Computed values

Task: estimate the rev-vdW-DF2 result for CC(O)CHCO(a) → CHC(C)O(a) + CO(a) on the molybdenum (111) surface (remark: not checked against measurements).
Answer: ΔE_rxn (species adsorbed separately) -0.12 eV

Q: What does optB88-vdW//rev-vdW-DF2 give for *COH → *CO + *H over Ru(0001) (remark: not checked against measurements)?
A: The ΔE_rxn (species adsorbed separately) is -0.79 eV.